First-principles data

The etch reaction AlF3(s) + H2(g) → AlHF2(g) + HF(g) of bulk AlF3 crystal in R-3c was studied in ωB97M-V//r2SCAN+rVV10 (remark: only r2SCAN+rVV10 has a lab check's verdict), where its overall reaction energy per atom removed equals 4.76 eV.
The reaction Cu* + 2 HCl(g) + 2 pyridine(g) → CuCl2(py)2(g) + H2(g) (py = pyridine) at the added Cu atom (originally bonded to 3 Cu) on adatom on Cu(111) (1.37 nm² cell) was studied in RPBE//r2SCAN+rVV10 (remark: not checked against measurements), where its overall reaction energy per atom removed equals -0.95 eV.